Simulation summary

At the TASK on r2SCAN geometries level, niobium-doped β-Ga2O3 (C2/m) at a doping level of 6.3×10²⁰ cm⁻³ (1.67% of the gallium sites) (charge-neutral periodic doping, site bonded to 6 oxygen atoms, cell fixed to the undoped r2SCAN lattice, dopant site symmetry m, no spin-orbit interaction) (remark: not checked against measurements; dopant states pin the Fermi level, so the carrier count is an estimate) shows a Ē(third-lowest majority-spin Nb d level, CB) − E_VBM of 5.03 eV, a bottom of the third-lowest majority-spin Nb d level in the conduction band (above the valence band edge) of 5.02 eV, a top of the third-lowest majority-spin Nb d level in the conduction band (above the valence band edge) of 5.04 eV, a fractional occupation of the third-lowest majority-channel Nb d state in the conduction band of 0.0 % and a share on Nb of the third-lowest majority-spin Nb d level in the conduction band of 80 %.